When Al4 Ba1 O7 [Pmn21, orthorhombic] is calculated with r2SCAN, the Miller ratio is 0.015 pm/V.
We ran r2SCAN on Ca2 Ir1 O6 Ru1 [C2/m, monoclinic] and found that its field gradient's asymmetry (Ru) is 0.21.
When Cr2 Fe2 Ge1 Mn2 Si1 [P-4m2, tetragonal] is calculated with r2SCAN with spin–orbit coupling, the orbital moments (spins along c, Mn) is 0.019 μB, the orbital moments (spins along c, Fe) is 0.056 μB, the orbital moments (spins along c, Ge) is -0.002 μB, the orbital moments (spins along a, Mn) is 0.014 μB, the orbital moments (spins along a, Fe) is 0.052 μB and the orbital moments (spins along a, Ge) is 0.001 μB.
When the 193Ir nuclear gamma resonance (NGR) spectrum of F6 Ir1 Rb1 Tl1 [P-31c, trigonal] is calculated with r2SCAN, the quadrupole splitting (Ir) is -7.02 mm/s, the field gradient Vzz (Ir) is -44.8 ×10²¹ V/m² and the field gradient's asymmetry (Ir) is 0.31.